Calculated properties

Compound	Space group	Case	Theory	Remark	Result	experiment
wurtzite beryllium monoxide	-	-	LDA	-	mean electronic dielectric constant ε_∞ 3.116; directionally averaged long-wavelength refractive index 1.765; Δn (n_e − n_o) 0.018	electronic permittivity 3 (alpha, 300 K, approximate), refractive index 1.719 (hexagonal, 293 K), size of the birefringence 0.014 (single crystal)
Tl2BaSn2Te4	C2/m	-1.5% uniaxial deformation along [010]	PBEsol	doubtful	mean electronic dielectric constant ε_∞ 17.91; directionally averaged long-wavelength refractive index 4.232	-
Ba2Al2O5	I-42m	-	r²SCAN	-	mean electronic dielectric constant ε_∞ 3.549; directionally averaged long-wavelength refractive index 1.884; Δn (n_e − n_o) -0.002	-
MgBeHg2Te4	I-42m	-	PBEsol	doubtful	mean electronic dielectric constant ε_∞ 10.40; directionally averaged long-wavelength refractive index 3.225	-
KMgCdInSe2S2	C2	-	PBEsol	-	mean electronic dielectric constant ε_∞ 5.421; directionally averaged long-wavelength refractive index 2.328	-
LaBiO4	I41/a	-	PBEsol	doubtful	mean electronic dielectric constant ε_∞ 5.937; directionally averaged long-wavelength refractive index 2.437	-
LuSc2AlO6	R3	-	PBEsol	-	mean electronic dielectric constant ε_∞ 4.430; directionally averaged long-wavelength refractive index 2.105; Δn (n_e − n_o) -0.073	-
K2NaAuO	P4/mmm	-	SOGGA11	doubtful	mean electronic dielectric constant ε_∞ 5.369; directionally averaged long-wavelength refractive index 2.317	-
Cs3Rb3ZnHg2Te3	Imm2	-	r²SCAN	-	mean electronic dielectric constant ε_∞ 5.560; directionally averaged long-wavelength refractive index 2.358	-
SrCaCl4	P4/mmm	1 + 1 superlattice	PBEsol	-	mean electronic dielectric constant ε_∞ 3.118; directionally averaged long-wavelength refractive index 1.766; Δn (n_e − n_o) 0.002	-
Cu2CdHfSe2Te2	Fmm2	-0.5% biaxial strain in the (001) plane	PBEsol	doubtful	mean electronic dielectric constant ε_∞ 10.89; directionally averaged long-wavelength refractive index 3.300	-
Fr4Au4Se3S	Imm2	pressure: 1.5 GPa	PBEsol	-	mean electronic dielectric constant ε_∞ 5.318; directionally averaged long-wavelength refractive index 2.306	-